Task: estimate the DFT-PBEsol result for C54 TiSi2 [Fddd] (with a the shortest axis and c the longest) (remark: not checked against measurements).
Answer: Sharvin conductance per unit area through the (001) plane 0.535 ×10¹⁵ S/m², Sharvin conductance per unit area through the (100) plane 0.670 ×10¹⁵ S/m², Sharvin conductance per unit area through the (010) plane 0.593 ×10¹⁵ S/m², Sharvin conductance per unit area through the (110) plane 0.652 ×10¹⁵ S/m², Sharvin conductance per unit area through the (101) plane 0.643 ×10¹⁵ S/m² and Sharvin conductance per unit area through the (011) plane 0.613 ×10¹⁵ S/m²

Task: estimate the r2SCAN+rVV10 result for SiH2Cl2 adsorbed on Ge(100) (2×1) reconstructed surface with every dimer atom capped by one H (surface cell area 1.28 nm²).
Answer: change in surface dipole moment per simulation cell upon adsorption (positive when its positive end faces outward) 0.21 e Å, shift in the adsorption energy due to zero-point vibrations 0.01 eV and harmonic entropy change of adsorption, ΔS_ads(250 °C, 1 bar) -144 J/(mol K)

Q: What does HSE06 (relaxed in HSE06) give for N on O's site in amorphous In-Ga-Zn oxide (In:Ga:Zn = 5:1:3) (at an O site originally bonded to Ga at 1.88 Å, In at 2.16 Å, In at 2.18 Å, In at 2.23 Å) (remark: a learned potential made the glass; not checked against measurements, and a related check on crystals missed; one site in one model)?
A: The ΔE for filling V_O with ½N2 (q = 0 → -1, E_F = E_CBM, negative if favorable) is 1.24 eV and the ΔE for filling V_O with ½N2 (q = +2 → -1, E_F = E_CBM, negative if favorable) is 2.00 eV.

Q: What does r2SCAN+rVV10 give for Al-doped rutile TiO2 with 1 Al replacing Ti and 1 interstitial H per 8 formula units (most stable ordering in the search, (001) layer under 0% equibiaxial strain, P1 phase, a ≤ b along the ideal rutile axes) (remark: this method missed its lab check; r2SCAN+rVV10 missed a lab check of how strain shifts anatase's soft mode; undoped rutile TiO2 comes out much too soft)?
A: The frequency of the a-polarised soft phonon is 128 cm-1, the soft-mode frequency (E ∥ b) is 102 cm-1, the c-axis soft-mode frequency is 109 cm-1, the fractional soft-mode contribution to ε_ion along a is 0.16, the ratio of the soft-mode dielectric strength to the ionic permittivity along b is 0.22 and the c-axis soft-mode contribution normalized to the c-axis ionic dielectric constant is 0.26.

Q: What does rev-vdW-DF2 give for Mo(NO)* on Mo(321) (remark: this method missed its lab check; a ligand is bound by another atom than usual; some starts fell apart, so it may be short-lived)?
A: The formation energy referenced to solid Mo and gas-phase NH3, H2O and H2 is 0.88 eV.

Task: estimate the r2SCAN+rVV10 result for a supported Au_5 cluster on bare m-HfO2(-111) (remark: this method missed its lab check; reactions weren't searched for, so a lower one may exist).
Answer: energy of the surface-bond-breaking configuration relative to the lowest-energy intact configuration -0.15 eV

Q: What does transition-state theory on r2SCAN+rVV10 give for the reaction RuCpEt(CO)2 → Ru(C5H5)Et(CO)* + CO (RuCpEt(CO)2 = dicarbonyl(cyclopentadienyl)(ethyl)ruthenium) at a full inhibitor layer of acetic acid (bound by AcOH + OH* → C2H3O2* + H2O; 0.7 per nm²) on methylated a-SiO2 (SiOCH model) with 2.8 Si-CH3 and 1.4 OH per nm² (lateral cell area 1.45 nm², under 10 Pa of gas) (remark: not checked against measurements; from a constrained structure, not a true saddle; one patch of a glass that a learned potential made; the slab may have a lower form; with estimated vibrations)?
A: The log10 of the forward prefactor in s⁻¹ at 250 °C, with the adsorbed state as the initial state is 12.4 and the log10 of the forward rate constant from the adsorbed state (s⁻¹) at 250 °C is -8.8.

Q: What does binary-encounter-Bethe (BEB) theory on Hartree-Fock orbitals with an ωB97M-V threshold give for gaseous TaMe2 (name: dimethyltantalum) (remark: not checked against measurements; Hartree-Fock's electronic state may differ from DFT's)?
A: The electron-impact TICS at 50 eV is 12.1 Å², the electron-impact TICS at 70 eV is 12.3 Å², the electron-impact TICS at 100 eV is 11.6 Å², the electron-impact TICS at 200 eV is 8.87 Å², the electron-impact TICS at 500 eV is 5.09 Å² and the electron-impact TICS at 1000 eV is 3.06 Å².

Q: What does DFT (r2SCAN) give for an O atom (bonded to 3 In and 1 Ga; to 2 In and 1 Ga without the defect; 3.72 Å from the defect) at interstitial H (charge +1; as a hydroxyl; nearest metals In at 2.7 Å, In at 2.8 Å, In at 2.9 Å, In at 3.0 Å and In at 3.1 Å) in amorphous multicomponent oxide with In, Ga and Zn cations in a mole ratio of 4:1:1 (remark: such values missed their lab check; a learned potential made the glass; includes a lasting rearrangement of the glass)?
A: The ¹⁷O quadrupole coupling constant (C_Q) is 3.40 MHz and the electric field gradient asymmetry parameter is 0.43.

Task: estimate the PBEsol ΔSCF on r2SCAN+rVV10 geometries result for a Cl atom (in Cl3Zr; bonded to Zr; accepting an H bond from O; Cl-Zr 2.42 Å; one of 2 alike) of the adsorbed product of the step O-H* + ZrCl4 → O-ZrCl3* + HCl on hydroxylated α-Al2O3(0001), with 15.3 bridging OH per nm² (coverage 0.73 per nm²) (remark: its lab check passed, but had no case like this; the product may have lower forms).
Answer: Cl 2p3/2 binding energy (referenced to the vacuum level of the adsorbate-free surface, calibrated to one measured line) 202.82 eV

Q: What does DFT-PBEsol give for fcc Ir Σ11 (113)[1-10] symmetric tilt grain boundary containing O solute (one impurity atom per 0.86 nm²) (remark: only its sign in r2SCAN was checked against measurements)?
A: The Rice-Wang change in work of separation per solute atom, solute left in its as-cleaved position (negative if embrittling) is -2.47 eV.

Q: What does rev-vdW-DF2//r2SCAN+rVV10 give for the etch step (*Si)2(*SiBr)SiBr + H(g) → Si-H-Si, with the radical bridging the two atoms whose bond has parted (H• breaking the Si-Si back bond) on Si(100)-(2×1), with one Br on each dimer atom (1.18 nm² cell) (remark: r2SCAN+rVV10 missed its lab check on barriers; semilocal DFT tends to lower or remove radicals' barriers; the saddle covers only a later part of the step; the saddle covers only part of the step)?
A: The transition-state energy relative to the final state, E_TS − E_FS is 0.28 eV.